Computed values

When Sn<sub>4</sub>Cs<sub>3</sub>Br<sub>12</sub> (#229) is calculated with r²SCAN+rVV10, the states at Fermi level with spin-orbit coupling is 0.13 per eV per atom. When La4Ag3Sb8 (I-42m) is calculated with r²SCAN+rVV10, the states at Fermi level with spin-orbit coupling is 0.35 per eV per atom. When InAu<sub>6</sub>Mg (#139) is calculated with r2SCAN, the states at Fermi level with spin-orbit coupling is 0.34 per eV per atom. We ran r2SCAN on Sn<sub>2</sub>PtPd<sub>2</sub> (#36) and found that its states at Fermi level with spin-orbit coupling is 0.34 per eV per atom. We ran r2SCAN on Ti2Co2Au (P4/mbm) and found that its states at Fermi level with spin-orbit coupling is 0.60 per eV per atom. We ran r2SCAN on SnRh<sub>3</sub>Ba<sub>2</sub> (#166) and found that its states at Fermi level with spin-orbit coupling is 0.49 per eV per atom. When ScTh<sub>2</sub>B<sub>6</sub>C<sub>3</sub> (#191) is calculated with r2SCAN, the states at Fermi level with spin-orbit coupling is 0.23 per eV per atom. We ran r2SCAN on Au<sub>4</sub>Ag<sub>3</sub>Pd (#139) and found that its states at Fermi level with spin-orbit coupling is 0.28 per eV per atom. We ran r²SCAN+rVV10 on Cd<sub>2</sub>Eu<sub>5</sub>Sb<sub>5</sub>O (#63) and found that its states at Fermi level with spin-orbit coupling is 1.15 per eV per atom. When Au<sub>2</sub>AgMg<sub>8</sub> (#12) is calculated with r2SCAN, the states at Fermi level with spin-orbit coupling is 0.33 per eV per atom. We ran r2SCAN on NaMnHfS4 (Cm) and found that its states at Fermi level with spin-orbit coupling is 0.18 per eV per atom and its cohesive energy with spin-orbit coupling is 4.56 eV/atom. We ran r2SCAN on Co<sub>2</sub>ScSb (#225) and found that its states at Fermi level with spin-orbit coupling is 0.16 per eV per atom. We ran r2SCAN on InNbTaC (#164) and found that its states at Fermi level with spin-orbit coupling is 0.43 per eV per atom. When Pt<sub>3</sub>Pr<sub>3</sub>Sb<sub>4</sub> (#220) is calculated with r2SCAN, the states at Fermi level with spin-orbit coupling is 0.50 per eV per atom. When Bi<sub>6</sub>ThCe<sub>2</sub>Sr<sub>3</sub> (#12) is calculated with r²SCAN+rVV10, the states at Fermi level with spin-orbit coupling is 0.38 per eV per atom. When geversite (platinum diantimonide) is calculated with r2SCAN, the states at Fermi level with spin-orbit coupling is 0.04 per eV per atom. When Ba<sub>10</sub>Sb<sub>4</sub>O<sub>3</sub> (#139) is calculated with r²SCAN+rVV10, the states at Fermi level with spin-orbit coupling is 0.42 per eV per atom. When TlCa<sub>3</sub> (#225) is calculated with r2SCAN, the states at Fermi level with spin-orbit coupling is 0.78 per eV per atom. We ran r2SCAN on Sn<sub>4</sub>RhFe (#97) and found that its states at Fermi level with spin-orbit coupling is 0.53 per eV per atom. We ran r2SCAN on PtGe4 (P4/nbm) and found that its states at Fermi level with spin-orbit coupling is 0.36 per eV per atom. We ran r2SCAN on PtPdIr (#156) and found that its states at Fermi level with spin-orbit coupling is 1.37 per eV per atom. When Mo<sub>2</sub>W<sub>2</sub>V (#12) is calculated with r2SCAN, the states at Fermi level with spin-orbit coupling is 0.43 per eV per atom. We ran r2SCAN on Zn<sub>4</sub>Pt<sub>5</sub>Rh (#123) and found that its states at Fermi level with spin-orbit coupling is 0.39 per eV per atom and its cohesive energy with spin-orbit coupling is 4.16 eV/atom. We ran r²SCAN+U on Cu<sub>4</sub>TlF<sub>7</sub> (#71) and found that its states at Fermi level with spin-orbit coupling is 0.38 per eV per atom.